Crystal  System  Theory  Remark  log10 k_des (k_des in s⁻¹) for desorption of the intact molecule at 150 °C
SiOCH model surface of methylated a-SiO2 (2.8 Si-CH3/nm², 1.4 OH/nm²)  (2,4-dimethylpentadienyl)(ethylcyclopentadienyl)ruthenium adsorbed on a full inhibitor layer of acetic acid (bound by AcOH + OH* → C2H3O2* + H2O; 0.7 per nm²), surface cell area 1.45 nm²  transition-state theory on rev-vdW-DF2//r2SCAN+rVV10  not checked against measurements; one patch of a glass that a learned potential made; the slab may have a lower form; with estimated vibrations  12.8